DFT results

| compound | system | functional | remark | energy of the molecule beside the bond before it reacts (relative to the free gas and the empty glass) [eV] |
|---|---|---|---|---|
| a-SiOC (9 at.% C, H-free, Si₄₂C₁₀O₆₄ supercell) | reaction Si-O + CH3OH → Si-OCH3 + H-O of one molecule with one Si-O bond, for one 1.67 Å Si–O bond chosen for its low-energy transition state, attacked Si coordinated by 4 O, leaving O by 2 Si, Si–O–Si angle 133° | PBE0-D3(BJ) on r2SCAN+rVV10 geometries | not checked against measurements; the glass is a bond-switching model; other bonds change too | -0.90 |
| amorphous InGaZnO₄ network | reaction Zn-O + H2S → Zn-SH + H-O of one molecule with one Zn-O bond, at one 2 Å bond picked for a low transition state, with the attacked Zn bonded to 4 O, and the leaving O to 1 Ga, 2 Zn and 1 In at angles of 111°, 120° and 122° to the bond | r2SCAN+rVV10 | not checked against measurements; a learned potential made the glass; other bonds change too; the search is unsure in glasses with a metal | 1.59 |
| amorphous WO3 | reaction W-O + H2O → W-OH + H-O of one molecule with one W-O bond, at one 1.83 Å bond picked as typical, with the attacked W bonded to 6 O, and the leaving O to 2 W at an angle of 112° to the bond | r2SCAN+rVV10 | not checked against measurements; a learned potential made the glass; other bonds change too; its cells are open ones, with large voids; the search is unsure in glasses with a metal | -1.28 |
| amorphous Al₃O₃N network | reaction Al-N + NH3 → Al-NH2 + H-N of one molecule with one Al-N bond, at one 1.88 Å bond picked for a low transition state and for a low product, with the attacked Al bonded to 4 O and 1 N, and the leaving N to 4 Al at angles of 89°, 109° and 110° to the bond | PBE0-D3(BJ) on r2SCAN+rVV10 geometries | not checked against measurements; a learned potential made the glass; other bonds change too; the search is unsure in glasses with a metal | 0.24 |
| amorphous SiOₓ with x = 1.5 (modelled as Si44O66) | reaction Si-O + HCl → Si-Cl + H-O of one molecule with one Si-O bond, at one 1.63 Å bond picked as typical, with the attacked Si bonded to 4 O, and the leaving O to 2 Si at an angle of 156° to the bond | PBE0-D3(BJ) on r2SCAN+rVV10 geometries | not checked against measurements; the glass is a bond-switching model | -0.12 |
| amorphous Si₂N₂O network | reaction Si-N + HCl → Si-Cl + H-N of one molecule with one Si-N bond, single bond of length 1.72 Å chosen for a low saddle-point energy, nearest neighbours 1 O and 3 N for the attacked Si and 3 Si for the leaving N, angles to the bond at the latter 87° and 122° | r2SCAN+rVV10 | not checked against measurements; a learned potential made the glass | 0.26 |
| Si₃₂P₄O₇₄ supercell representing PSG with Si/P = 8 | reaction P-O + H2S → P-SH + H-O of one molecule with one P-O bond, for one 1.58 Å P–O bond chosen for a low-energy transition state, attacked P bonded to 4 O, leaving O bonded to 1 P and 1 Si with a bond angle of 143° | PBE0-D3(BJ) on r2SCAN+rVV10 geometries | not checked against measurements; the glass is a bond-switching model | -0.46 |
| amorphous La₂Si₂O₇ network | reaction La-O + H2 → La-H + H-O of one molecule with one La-O bond, single representative site, r(La–O) = 2.53 Å, 8 O on the attacked La, 4 La on the leaving O, angles to the bond 93°/103°/111° | rev-vdW-DF2 on r2SCAN+rVV10 geometries | not checked against measurements; a learned potential made the glass; other bonds change too; the search is unsure in glasses with a metal; counted from a lower form of the glass | 0.55 |
| amorphous Zr₂Al₂O₇ network | reaction Zr-O + NH3 → Zr-NH2 + H-O of one molecule with one Zr-O bond, one representative bond of length 2.17 Å between the attacked Zr (bound to 8 O) and the departing O (bound to 1 Al and 2 Zr, at 97° and 112° to the bond) | r2SCAN on r2SCAN+rVV10 geometries | not checked against measurements; a learned potential made the glass; other bonds change too; the search is unsure in glasses with a metal | 1.54 |
| amorphous GeSe₂ network | reaction Ge-Se + H2S → Ge-SH + H-Se of one molecule with one Ge-Se bond, a single typical 2.39 Å bond between the attacked Ge (bound to 4 Se) and the leaving Se (bound to 2 Ge, bond angle 80°) | r2SCAN+rVV10 | not checked against measurements; a learned potential made the glass | 0.39 |
| amorphous GeS₂ network | reaction Ge-S + NH3 → Ge-NH2 + H-S of one molecule with one Ge-S bond, for one 2.15 Å Ge–S bond chosen for its low-energy transition state, attacked Ge coordinated by 3 S, leaving S by 2 Ge, Ge–S–Ge angle 105° | PBE0-D3(BJ) on r2SCAN+rVV10 geometries | not checked against measurements; a learned potential made the glass | -2.03 |
| BPSG dielectric containing three boron and two phosphorus atoms per 14 silicon atoms (represented by Si₂₈B₆P₄O₇₅) | reaction B-O + CH3OH → B-OCH3 + H-O of one molecule with one B-O bond, one representative bond, r = 1.36 Å, attacked atom B (neighbors O ×3), leaving atom O (neighbors B ×1, Si ×1, bond angle 139°) | PBE0-D3(BJ) on r2SCAN+rVV10 geometries | not checked against measurements; the glass is a bond-switching model; other bonds change too | -0.43 |
| amorphous SiC:H dielectric whose H atomic fraction is 42% (represented by Si₄₀C₄₄H₆₀) | reaction Si-CH3 + H2S → Si-SH + CH4 of one molecule with one Si-CH3 bond, one Si–C site (1.87 Å) chosen for a low transition state, Si attacked and bonded to 1 H and 3 C, C leaving and bonded to 3 H and 1 Si at 107°, 112° and 114° to the bond | r2SCAN+rVV10 | not checked against measurements; the glass is a bond-switching model | -0.06 |
| amorphous Zn₂SiO₄ network | reaction Si-O + H2 → Si-H + H-O of one molecule with one Si-O bond, for cleavage of one typical 1.68 Å bond between the Si under attack (bound to 4 O) and the departing O (bound to 1 Si and 3 Zn, at 87°, 108° and 108° to that bond) | r2SCAN+rVV10 | not checked against measurements; a learned potential made the glass; the search is unsure in glasses with a metal | 0.04 |
| densified amorphous SiO2 | reaction Si-O + NH3 → Si-NH2 + H-O of one molecule with one Si-O bond, at one 1.63 Å bond picked for a low product, with the attacked Si bonded to 4 O, and the leaving O to 2 Si at an angle of 138° to the bond | PBE0-D3(BJ) on r2SCAN+rVV10 geometries | not checked against measurements; the glass is a bond-switching model; other bonds change too | 0.26 |
| hydrogenated amorphous carbon (a-C:H) with 36% H (modelled as C96H54) | reaction C=C + NH3 → C(NH2)-CH of one molecule with one C=C bond, at one 1.34 Å bond picked as typical, with the attacked C bonded to 1 H and 2 C, and the double bond's other C to 3 C at angles of 117° and 126° to the bond | rev-vdW-DF2 on r2SCAN+rVV10 geometries | not checked against measurements; the glass is a bond-switching model | 0.77 |